Computed values

r2SCAN predicts that an In atom (bonded to 5 O at 2.06 to 2.25 Å) in amorphous InGaZnO4 of low density (5.24 g/cm³) (defect-free, quenched sample 5) (remark: such values missed their lab check, which had only other elements; a learned potential made the glass) has a ¹¹⁵In quadrupole coupling C_Q (eQV_zz/h) of -168 MHz and a quadrupole asymmetry parameter η of 0.54.